Computed values

[r2SCAN] AgCuZnSnTe4 in I-4, (112) surface (remark: may be polar): surface energy per unit area = 0.36 J/m^2
[r2SCAN+rVV10] (001) GeC6P2H18Cl4 surface in P21/c: surface energy per unit area = 0.13 J/m^2
[PBEsol] Sc8Ti9RhB36 in R-3m, (10-14) surface: surface energy per unit area = 3.29 J/m^2
[r2SCAN] (001) Ni2MgY2 surface in P4/mbm, non-spin-polarized: surface energy per unit area = 1.35 J/m^2
[r2SCAN] (111) Th2Ge surface in I4/mcm: surface energy per unit area = 1.37 J/m^2
[r2SCAN+rVV10] (121) Sn2ZnMgAs4 surface in I-4: surface energy per unit area = 0.83 J/m^2
[r2SCAN] (01-12) Mo6SmS8 surface in R-3: surface energy per unit area = 0.73 J/m^2
[r2SCAN] ZrIr in Cmcm, (111) surface: surface energy per unit area = 1.86 J/m^2
[r2SCAN] Y8Ni8RuBi7 in F-43m, (101) surface: surface energy per unit area = 1.30 J/m^2
[r2SCAN] (021) LaSbS3 surface in P21/c: surface energy per unit area = 0.34 J/m^2
[r2SCAN+rVV10] Zr2Pd in I4/mcm, (100) surface: surface energy per unit area = 2.10 J/m^2
[r2SCAN] (201) Ga2Th3 surface in P4/mbm: surface energy per unit area = 1.14 J/m^2
[r2SCAN+rVV10] (100) Sr3As4 surface in Fdd2: surface energy per unit area = 0.69 J/m^2
[r2SCAN] BaPd2SnSb in P21/m, (111) surface: surface energy per unit area = 0.77 J/m^2
[r2SCAN] (10-3) PbNb8Ta7C16 surface in P-1: surface energy per unit area = 1.24 J/m^2
[r2SCAN+rVV10] (01-18) Sc3SbTe2 surface in R-3m: surface energy per unit area = 0.88 J/m^2